Calculated properties

formula & space group & functional & result \\
\hline
rhombohedral Au$_{4}$BaIn$_{2}$Mg & R$\bar{3}$m, rhombohedral & r2SCAN meta-GGA & average Bader volume per Ba atom 27.6 Å3; average Bader volume per Mg atom 5.7 Å3; average Bader volume per Au atom 27.9 Å3; average Bader volume per In atom 20.6 Å3 \\
MgRuGa2 & Cmcm & r2SCAN meta-GGA & average Bader volume per Mg atom 6.1 Å3; average Bader volume per Ru atom 22.9 Å3; average Bader volume per Ga atom 17.8 Å3 \\
Mg2NiIr3Sn4 & P-4m2 & r2SCAN meta-GGA & average Bader volume per Mg atom 7.7 Å3; average Bader volume per Ni atom 15.5 Å3; average Bader volume per Ir atom 28.6 Å3; average Bader volume per Sn atom 20.6 Å3 \\
triclinic Ag$_{2}$STe & P1, triclinic & r2SCAN+rVV10 & average Bader volume per Ag atom 20.7 Å3; average Bader volume per Te atom 30.1 Å3; average Bader volume per S atom 23.0 Å3 \\
monoclinic Ca$_{3}$Fe$_{2}$O$_{14}$Si$_{4}$ & C2/c, monoclinic & r2SCAN+U & average Bader volume per Ca atom 12.3 Å3; average Bader volume per Fe atom 7.7 Å3; average Bader volume per Si atom 2.8 Å3; average Bader volume per O atom 14.8 Å3 \\
orthorhombic CuLaSi$_{2}$ & Cmcm, orthorhombic & r2SCAN meta-GGA & average Bader volume per La atom 21.2 Å3; average Bader volume per Cu atom 14.4 Å3; average Bader volume per Si atom 19.5 Å3 \\
tetragonal Ag$_{2}$Ba$_{2}$Na & P4/mbm, tetragonal & r2SCAN meta-GGA & average Bader volume per Na atom 21.4 Å3; average Bader volume per Ba atom 35.0 Å3; average Bader volume per Ag atom 45.2 Å3 \\
monoclinic Ge$_{2}$Re & C2/m, monoclinic & r2SCAN meta-GGA & average Bader volume per Re atom 17.2 Å3; average Bader volume per Ge atom 15.5 Å3 \\
triclinic Rb$_{2}$Na$_{4}$P$_{6}$O$_{18}$·6H$_{2}$O & P$\bar{1}$, triclinic & r2SCAN meta-GGA & average Bader volume per Rb atom 27.6 Å3; average Bader volume per Na atom 8.7 Å3; average Bader volume per H atom 1.9 Å3; average Bader volume per P atom 3.0 Å3; average Bader volume per O atom 17.9 Å3 \\
Y2ScCu2 & P4/mbm & r2SCAN meta-GGA & average Bader volume per Y atom 17.8 Å3; average Bader volume per Sc atom 19.9 Å3; average Bader volume per Cu atom 27.8 Å3 \\
tetragonal Pt$_{5}$SbSc & P4/mmm, tetragonal & r2SCAN meta-GGA & average Bader volume per Sc atom 9.1 Å3; average Bader volume per Pt atom 19.1 Å3; average Bader volume per Sb atom 16.7 Å3 \\
tetragonal SbSn$_{3}$ & P4/mmm, tetragonal & r2SCAN+rVV10 & average Bader volume per Sn atom 27.3 Å3; average Bader volume per Sb atom 31.2 Å3 \\
monoclinic As$_{3}$Rh$_{4}$Sb & Pm, monoclinic & r2SCAN meta-GGA & average Bader volume per Rh atom 16.0 Å3; average Bader volume per Sb atom 18.5 Å3; average Bader volume per As atom 16.3 Å3 \\
tetragonal AsCr$_{2}$O$_{6}$ & P4$_{2}$/mnm, tetragonal & r2SCAN+U & average Bader volume per Cr atom 7.1 Å3; average Bader volume per As atom 5.9 Å3; average Bader volume per O atom 10.8 Å3 \\
trigonal AsO$_{2}$Pu$_{2}$ & P$\bar{3}$m1, trigonal & r2SCAN meta-GGA & average Bader volume per Pu atom 18.6 Å3; average Bader volume per As atom 27.6 Å3; average Bader volume per O atom 12.9 Å3 \\
orthorhombic B$_{6}$Fe$_{5}$ & Cmmm, orthorhombic & r2SCAN meta-GGA & average Bader volume per Fe atom 8.7 Å3; average Bader volume per B atom 7.2 Å3 \\
tetragonal Cu$_{2}$HfSi$_{4}$Zr & P4mm, tetragonal & r2SCAN meta-GGA & average Bader volume per Hf atom 13.5 Å3; average Bader volume per Zr atom 13.8 Å3; average Bader volume per Cu atom 12.3 Å3; average Bader volume per Si atom 17.6 Å3 \\
orthorhombic Br$_{5}$InSnTl$_{2}$ & Cmc2$_{1}$, orthorhombic & r2SCAN+rVV10 & average Bader volume per Tl atom 32.6 Å3; average Bader volume per In atom 33.3 Å3; average Bader volume per Sn atom 23.7 Å3; average Bader volume per Br atom 37.8 Å3 \\
KYCdSe$_3$ & Cmcm & r2SCAN+rVV10 & average Bader volume per K atom 22.0 Å3; average Bader volume per Y atom 15.3 Å3; average Bader volume per Cd atom 19.9 Å3; average Bader volume per Se atom 37.4 Å3 \\
tetragonal Pt$_{6}$SnTe$_{2}$ & I4mm, tetragonal & r2SCAN meta-GGA & average Bader volume per Pt atom 18.5 Å3; average Bader volume per Sn atom 13.7 Å3; average Bader volume per Te atom 23.6 Å3 \\
TaTe5 & Cmcm & r2SCAN+rVV10 & average Bader volume per Ta atom 15.1 Å3; average Bader volume per Te atom 34.5 Å3 \\
tetragonal BaCsPaS$_{4}$ & I4mm, tetragonal & r2SCAN+rVV10 & average Bader volume per Cs atom 36.6 Å3; average Bader volume per Ba atom 30.9 Å3; average Bader volume per Pa atom 18.2 Å3; average Bader volume per S atom 34.2 Å3 \\
RbCoNp2S4 & Cmcm & r2SCAN meta-GGA & average Bader volume per Rb atom 26.0 Å3; average Bader volume per Co atom 13.4 Å3; average Bader volume per Np atom 21.1 Å3; average Bader volume per S atom 28.6 Å3 \\
orthorhombic As$_{2}$K$_{2}$Pd & Cmcm, orthorhombic & r2SCAN+rVV10 & average Bader volume per K atom 22.5 Å3; average Bader volume per Pd atom 22.3 Å3; average Bader volume per As atom 34.9 Å3 \\
tetragonal CV$_{4}$ & I4$_{1}$/amd, tetragonal & r2SCAN meta-GGA & average Bader volume per V atom 12.0 Å3; average Bader volume per C atom 10.8 Å3 \\
tetragonal As$_{4}$Hf$_{3}$Ni$_{4}$ & I$\bar{4}$2m, tetragonal & r2SCAN meta-GGA & average Bader volume per Hf atom 13.5 Å3; average Bader volume per Ni atom 14.4 Å3; average Bader volume per As atom 22.6 Å3 \\
Ag3I2Cl & P3m1 & r2SCAN+rVV10 & average Bader volume per Ag atom 24.9 Å3; average Bader volume per I atom 42.4 Å3; average Bader volume per Cl atom 29.6 Å3 \\
tetragonal Ga$_{6}$NiY & P4/mmm, tetragonal & r2SCAN meta-GGA & average Bader volume per Y atom 16.9 Å3; average Bader volume per Ni atom 14.3 Å3; average Bader volume per Ga atom 17.7 Å3 \\
monoclinic Ge$_{2}$Sc$_{6}$SnTe$_{3}$ & C2/m, monoclinic & r2SCAN meta-GGA & average Bader volume per Sc atom 12.2 Å3; average Bader volume per Sn atom 37.0 Å3; average Bader volume per Ge atom 33.0 Å3; average Bader volume per Te atom 38.1 Å3 \\
tetragonal FeNiSn$_{4}$ & P4/mcc, tetragonal & r2SCAN meta-GGA & average Bader volume per Fe atom 13.8 Å3; average Bader volume per Ni atom 13.9 Å3; average Bader volume per Sn atom 21.6 Å3 \\
TlMnInF6 & P-31c & r2SCAN+U & average Bader volume per Tl atom 32.2 Å3; average Bader volume per Mn atom 10.3 Å3; average Bader volume per In atom 11.5 Å3; average Bader volume per F atom 17.0 Å3 \\
tetragonal Ag$_{2}$O$_{4}$Ra & I4$_{1}$/a, tetragonal & r2SCAN meta-GGA & average Bader volume per Ag atom 15.3 Å3; average Bader volume per Ra atom 26.7 Å3; average Bader volume per O atom 13.3 Å3 \\